Calculated properties

## monoclinic hafnium oxide in P21/c, interstitial Ag atom, charge 0, spin 1/2, about C1 symmetry, nucleus: O with 3 Hf at 2.15 to 2.16 Å and 1 Ag at 2.18 Å, 2.18 Å from the atom with the most spin
DD-PBE0 on HSE06 geometries results
remark: this charge is never the stable one; the sign means little, as η is near 1
¹⁷O quadrupolar coupling constant C_Q: 1.56 MHz

## diffusion of the interstitial H along the Σ7 (321)[-111] symmetric tilt grain boundary in CsCl-type RuAl
PBEsol results
remark: not checked against measurements
migration activation energy E_a,m parallel to [-111]: 0.44 eV
migration activation energy E_a,m parallel to [1-45]: 0.62 eV
excess migration barrier over bulk for the easiest direction: 0.25 eV
migration barrier in the easiest direction minus the bulk's, plus the segregation energy: -0.18 eV

## α-cristobalite SiO2(101) with 4.9 single silanols per nm², band of the skeletal bend at O bonded to C and Hf (mixed with the skeletal bend at Hf bonded to five O; rock of CH3 bonded to C; 2 modes per cell) at the reacting site after the step O-H* + Hf(OEt)4 → O-Hf(OEt)3* + EtOH, 1.6 nm² cell
r2SCAN+rVV10 results
remark: such values missed their lab check in r2SCAN+rVV10; the product may have lower forms
lowest harmonic frequency in the band: 432 1/cm
upper end of the band's harmonic frequency range: 446 1/cm
harmonic vibrational frequency for an electric field normal to the surface: 432 1/cm
ν̃_harm for in-plane polarised light: 441 1/cm

## reaction Ir(C2H4)2(Cp)* → Ir(C2H4)2* + (Cp)* on Ir(211) precovered with 1.6 (Cp) per nm², 1.82 nm² of surface per periodic cell
harmonic transition-state theory on rev-vdW-DF2 results
remark: this method missed its lab check on clean surfaces' barriers; the barrier may be too high, as the path starts above the reactants' lowest state; the saddle has no imaginary mode on a rigid slab; may be too fast, as any rise to the separated fragments isn't counted
log10 of the probability of reaction per impinging gas molecule at 300 °C, provided the layer does not block it: 0.0

## non-crystalline Ga-Zn oxide of metal composition Ga:Zn = 1:2, O atom (bonded to 2 Ga and 2 Zn; to 2 Ga and 1 Zn without the defect; 3.79 Å from the defect) at an O vacancy (charge +2; the missing O was bonded to 2 Ga and 1 Zn; nearest metals Zn at 2.8 Å, Ga at 2.9 Å, Ga at 3.0 Å, Zn at 3.0 Å and Ga at 3.3 Å)
LAK on r2SCAN geometries results
remark: such values missed their lab check; a learned potential made the glass; includes a lasting rearrangement of the glass
¹⁷O quadrupolar coupling constant C_Q: 3.09 MHz

## bismuth diffusion along the CSL heterointerface of Rh(111) and O-terminated low-quartz SiO2(0001), coincidence-site match of 13:4 surface cells, θ = 13.9°, SiO2 strain -1.5%, -1.5%
r2SCAN results
remark: this method missed its lab check; an idealized interface
energy of substitutional Bi above the most favourable Bi configuration there: 0.06 eV
ΔE(Bi_Rh–V_Rh) vs. the lowest-energy Bi configuration there: 0.00 eV

## tetragonal CuAl2 (copper dialuminide) in I4/mcm, freestanding 1.12-nm-thick (101)-oriented thin film, atomic layers: 18, termination: Al on Cu (both surfaces), as-cut outer layer spacing: 0.34 Å, adsorbate: H (ordered, top surface), coverage: 4.3 atoms/nm², temperature: 300 K, current direction: [1-1-1]
r2SCAN results
remark: not checked against measurements
G_ball/W (ΔE_F = -0.2 eV): 7.80 G₀/nm
G_ball/W (ΔE_F = -0.1 eV): 7.64 G₀/nm
G_ball/W (ΔE_F = +0.1 eV): 6.52 G₀/nm
G_ball/W (ΔE_F = +0.2 eV): 7.03 G₀/nm

## the reaction Mo((CH3)3CN)2Cl2* → Mo((CH3)3CN)2Cl* + Cl* on Mo(110) precovered with 11.4 Si per nm², 1.75 nm² cell
optB88-vdW//rev-vdW-DF2 results
remark: the same calculation in rev-vdW-DF2 missed its lab check on clean surfaces' barriers; the surface itself rearranges; an adsorbed state may be short-lived
reaction barrier measured from the adsorbed reactant: 0.28 eV

## adsorbate-free wurtzite-structure ZnO(10-10), ordered monolayer of the carboxylic acid C12H24O3 (R-COOH → RCOO* + H*, R = 11-hydroxyundecyl, H* on a surface anion), 2-molecule cell, 3.98 molecules/nm²
rev-vdW-DF2 results
number of gauche dihedrals in the tail chains: 0 per cell
average number of molecule–surface bonds: 2 per molecule
mean bonding distance between oxygen in the molecule and zinc in the surface: 2.10 Å

## wurtzite AlN in P63mc, Cr on Al's site, net spin 4 μB at charge -1 and 5 μB at charge -2
HISS results
ΔQ in the one-dimensional configuration coordinate diagram (-1/-2): 1.48 amu^½ Å
ΔR_max between charge states -1 and -2: 0.22 Å

## cubic NbC (niobium carbide) in Fm-3m, vacancy-mediated migration of Ge, Nb-site substitutional–vacancy pair, vacancy also on the Nb site
RPBE on r2SCAN geometries results
remark: the same calculation in r2SCAN missed its lab check; the ideal crystal is unstable in this method
activation energy for diffusion with a frozen-in vacancy concentration: 4.05 eV

## gaseous ClO2F, name: fluorodioxochlorine
G0W0@ωB97X-D3(BJ)//ωB97X-D3(BJ) results
binding energy of occupied level 1, counted from the highest, with levels of like energy grouped: 12.9 eV
binding energy of occupied level 2, counted from the highest, with levels of like energy grouped: 13.6 eV
binding energy of occupied level 3, counted from the highest, with levels of like energy grouped: 14.1 eV
binding energy of occupied level 4, counted from the highest, with levels of like energy grouped: 15.1 eV
binding energy of occupied level 5, counted from the highest, with levels of like energy grouped: 16.0 eV
binding energy of occupied level 6, counted from the highest, with levels of like energy grouped: 16.4 eV